DFT results

Crystal  Space group  System  Theory  Result
BeSrSbH  P3m1, trigonal  uniaxial ε_[0001] = +3%, ε_⊥ = 0  r²SCAN  energy relative to the unstrained cell 4.324 meV/atom; uniaxial stress, positive in tension 2.380 GPa
Ga₃CuAs₂Te₂  P-4m2, tetragonal  under biaxial strain of -0.5% in the (110) plane  PET-OMat-S+D3(BJ) (machine-learned potential)  energy relative to the unstrained cell 0.386 meV/atom; mean in-plane stress, positive in tension -0.469 GPa